DFT results

1. zinc-blende InSb [F-43m], (110) surface, 11.5 Å film: revPBE calculated bandgap energy 0.75 eV [experimental value: bulk InSb (sphalerite, F-43m): band gap = 0.18 eV (at Γ)]
2. bismuth antimonide (BiSb) [R3m], (11-20)-oriented surface, 8.9 Å film: PET-MAD-S 1.6 (machine-learned potential) surface energy γ 0.38 J m⁻²